Simulation summary

According to a learned potential, harmonic, on a structure that the potential relaxed and DFT didn't, orthorhombic Be4SiN4 (Pmm2) has a frequency of the softest zone-centre optic mode with a machine-learning interatomic potential (negative when imaginary) of 315 cm⁻¹, a MLIP highest zone-center phonon frequency without the non-analytical correction of 1081 cm⁻¹, a lowest cell-doubling zone-boundary phonon frequency (MLIP, imaginary modes shown as negative) of 191 cm⁻¹, a frequency of the most unstable phonon mode with a machine-learned interatomic potential (negative, or 0 if all modes are stable) of 0 cm⁻¹, a maximum phonon frequency (machine-learning potential) of 1176 cm⁻¹ and a mean phonon frequency ⟨ω⟩ (MLIP) of 650 cm⁻¹.